[LAK + Boltzmann transport with a constant mean free path] tantalum nickel phosphide Ta5Ni4P4 [I4/m], r2SCAN lattice parameters and atomic positions (remark: not checked against measurements): transverse ordinary magnetoresistance Δρ/ρ_0 (three-axis mean, B × mean free path = 100 T·nm) = 2.1 %, transverse ordinary magnetoresistance Δρ/ρ_0 (three-axis mean, B × mean free path = 1000 T·nm) = 54 %, longitudinal orbital MR ratio [ρ(B) − ρ(0)]/ρ(0) at Bℓ = 100 T nm, three-axis mean = 0.95 %, longitudinal orbital MR ratio [ρ(B) − ρ(0)]/ρ(0) at Bℓ = 1000 T nm, three-axis mean = 18 %
[r²SCAN] molybdenum silicide MoSi2 [I4/mmm], freestanding [110]-oriented nanowire, 0.58 nm in diameter,, 9 atoms per unit cell, composition Mo3Si6: fraction of bulk bonds broken in the ideal cut (bond cutoff 3.13 Å) = 47 %, ratio of undercoordinated to total atoms N_uc/N_tot for the ideal bulk truncation = 100 %
[scalar-relativistic Hartree-Fock] silicon–antimony neutral-atom pair in isolation, lowest-energy state found, with respect to the isolated atoms (remark: not checked against measurements): E_int at R = 1.3 Å = 37.24 eV, E_int at R = 1.4 Å = 25.38 eV, E_int at R = 1.5 Å = 16.95 eV, E_int at R = 1.6 Å = 10.95 eV, E_int at R = 1.8 Å = 3.880 eV, E_int at R = 2 Å = 0.844 eV
[GGA-PBEsol] amorphous SiO2 surface with 4.1 OH groups per nm², band of the C-C stretch of CH bonded to two C and Hf (mixed with the skeletal bend at Hf bonded to five C, two N and O; the lower in wavenumber of 2 such; one mode per cell) at the reacting site before the step O-H* + O-Hf(C5H5)(NMe2)2* → (O)2Hf(C5H5)(NMe2)* + HNMe2 (earlier: HfCp(NMe2)3 binds at O-H and loses NMe2 as HNMe2), computational cell 1.5 nm² in area (remark: not checked against measurements; one small patch, and a learned potential made the glass; rough, from few k-points): in-plane IR intensity per cell (x + y) = 0.1 km/mol
[HSE06 on r²SCAN geometries] amorphous In-Ga-Zn oxide (In:Ga:Zn = 3:1:2), O atom (bonded to 1 In and 2 Ga at 1.85 to 2.06 Å), defect-free, quenched sample 3 (remark: such values missed their lab check; a learned potential made the glass): C_Q (e²qQ/h) of ¹⁷O = 4.85 MHz
[optB88-vdW//r²SCAN+rVV10] clean Cu(111), methoxo(methyl)bis(methylcyclopentadienyl)hafnium adsorbed on a full inhibitor layer of pyridine (bound by pyridine → C5H4N* + ½ H2; 4.7 per nm²), 1.48 nm² of surface per supercell (remark: not checked against measurements): energy of molecular adsorption, with negative values meaning bound = -0.89 eV
[RPBE//rev-vdW-DF2] Nb(CO)3(a) → Nb(CO)2(a) + CO(a) at the Si-terminated NbSi2(10-12) surface: E_TS − E_IS, with the adsorbed reactant as initial state = 0.34 eV
[rev-vdW-DF2] antiparallel bilayer PtS2 sliding from AbC AcB to AbC BaC stacking, biaxially strained by -4%, stacking written from the bottom layer up, anion sites capitalized (remark: not checked against measurements; sensitive to the choice of valence shells): E_DW (shear wall, FK model) = 0.780 eV/nm, line energy of a tensile domain wall in the Frenkel-Kontorova model = 1.373 eV/nm, width of a tensile stacking boundary according to the Frenkel-Kontorova model = 5.42 nm